Computed values

SrCuSb (space group P6_3/mmc), point defect Sn_Sb, 1 out of 8 by revPBE+D3(BJ) → mean density of states in a window of roughly ±0.4 eV centred on EF 0.150 states/eV per atom